Simulation summary

According to r2SCAN molecular dynamics, the recoil ejection of F from the surface of H-terminated Si(111) (initially one H per surface Si) with 7.8 H atoms per nm² replaced by F (outward normal impulse on an outermost fluorine atom bound to 1 surface silicon atom, recoil energy 6.778 eV, one trajectory in a 1.15 nm² simulation cell at 0 K) has a kinetic energy of the F along the normal (at 6.83 fs) of 4.98 eV, a kinetic energy of the F along the normal (at 15.28 fs) of 2.96 eV, a kinetic energy of the F along the normal (at 24.37 fs) of 1.79 eV, a kinetic energy of the F along the normal (at 38.71 fs) of 1.01 eV and a kinetic energy of the F along the normal (at 57.13 fs) of 0.67 eV.